First-principles data

alpha-tellurium(IV) oxide [P41212, tetragonal]; optPBE-vdW; median photon energy of the optical transitions 6.072 eV
tetragonal copper(I) perrhenate [I41cd, tetragonal]; rev-vdW-DF2 (remark: doubtful: it includes the strain energy of another functional's geometry); formation energy from the elements -1.35 eV/atom
tetragonal Y4Hf3 [I4/mmm, tetragonal], +2% (001) biaxial strain; HSE; average volume per atom 28.9 A^3/atom
hexagonal diindium selenide [P63/mmc, hexagonal]; LDA; density of states within about 0.2 eV of the Fermi energy 0.283 states/eV per atom
Zn4AlGaO7 [P63/mmc]; GGA-PBEsol; average volume per atom 11.0 A^3/atom
rhombohedral HgGaSbSe [R3m, rhombohedral]; HSE; calculated smallest direct gap 0.250 eV
tetragonal Nb3Si2 [P4/mbm, tetragonal], -3% (110) biaxial strain; GGA-PBEsol; density of states within about 0.2 eV of the Fermi energy 0.711 states/eV per atom; energy relative to the unstrained structure 37.25 meV/atom; mean in-plane normal stress in the tension-positive convention -12.70 GPa
tetragonal Sc5InN6 [P4/mmm, tetragonal], -1% (001) biaxial strain; r²SCAN; lattice parameter along the a axis 3.173 Å; c-axis lattice parameter 13.74 Å; mass per unit volume 5.085 g/cm^3; mean nearest-neighbour distance 2.240 Å; shortest N–neighbor distance in the first coordination shell 2.232 Å; longest center-to-vertex distance in the N coordination polyhedron 2.380 Å
tetragonal Ni4BSi [P4/mmm, tetragonal]; WC; density of states within about 0.2 eV of the Fermi energy 0.326 states/eV per atom
monoclinic Au3Zn8 [C2/m, monoclinic]; mBEEF; calculated bandgap 0.00 eV
rhombohedral NaRhF6 [R-3, rhombohedral]; r²SCAN; formation energy from the elements -2.00 eV/atom
Nb3Ir [Pm-3n]; GGA-PBEsol; formation energy from the elements -0.44 eV/atom